Simulation summary

At the optB88-vdW on rev-vdW-DF2 geometries level, an ordered monolayer of the alcohol C8H18O (R-OH → RO* + ½ H2, R = octyl) on (0001) face of bare ruthenium (3.97 molecules per nm², 1 per cell) (remark: this kind of calculation missed its lab check; such changes were mostly too negative; noisy by about 0.05 eV) shows a work function shift relative to the uncoated surface of -1.89 eV.